Simulation summary

At the DFT (r2SCAN) level, Pb₄SSe₂Te (R-3m, rhombohedral) (40% unlike-species pairs, R3m ordering) shows a relative energy vs. the R3m ordering with 20% heteroatomic pairs of 0.121 meV atom⁻¹.

According to DFT (PBEsol), Al₂GaB₂Sb₅ (R3m, rhombohedral) (30% unlike-species pairs, R3m ordering) has a relative energy vs. the R3m ordering with 20% heteroatomic pairs of 2.609 meV atom⁻¹.

At the DFT (PBEsol) level, Cd2HgZn2Te5 (R3m) (R3m order with 10% unlike pairs) shows a relative energy vs. the R3m ordering with 20% heteroatomic pairs of -0.276 meV atom⁻¹.

According to DFT-LDA, Hg₂CdMgSe₄ (R3m, rhombohedral) (10% unlike-species pairs, R3m ordering) (remark: doubtful: it includes the strain energy of another functional's geometry) has a relative energy vs. the R3m ordering with 20% heteroatomic pairs of -1.550 meV atom⁻¹.

At the DFT (PBEsol) level, Al₅N₂PAs₂ (R3m, rhombohedral) (40% unlike-species pairs, R3m ordering) shows a relative energy vs. the R3m ordering with 20% heteroatomic pairs of -0.241 meV atom⁻¹.

At the PET-MAD-S 1.6 (machine-learned potential) level, Ge₄S₂SeTe (R3m, rhombohedral) (30% unlike-species pairs, R3m ordering) shows a relative energy vs. the R3m ordering with 20% heteroatomic pairs of 0.812 meV atom⁻¹.

At the PET-OMat-S (machine-learned potential) level, Al₂In₂ScN₅ (R3m, rhombohedral) (40% unlike-species pairs, R3m ordering) shows a relative energy vs. the R3m ordering with 20% heteroatomic pairs of -9.612 meV atom⁻¹.

According to GFN1-xTB (tight binding), W₂S₃Se (R3m, rhombohedral) (5% unlike-species pairs, R3m ordering) (remark: doubtful: it includes the strain energy of another functional's geometry) has a relative energy vs. the R3m ordering with 20% heteroatomic pairs of 1.008 meV atom⁻¹.